Computed values

Within r2SCAN meta-GGA, SrFe$_{2}$OSe$_{2}$ (space group Pmmn) is found to have a mean field temperature of 467 K and a Curie Weiss temperature of -348 K.